First-principles data

Sn3GeO8 [P-4m2, tetragonal], -1% biaxial strain in the (110) plane / DFT (r2SCAN) (remark: without LO-TO splitting) / maximum zone-center phonon frequency (no LO-TO splitting): 797 1/cm
Mo3Pb [Pm-3n], on the lattice of Mo3Sn / DFT-PBEsol (remark: without LO-TO splitting) / maximum zone-center phonon frequency (no LO-TO splitting): 231 1/cm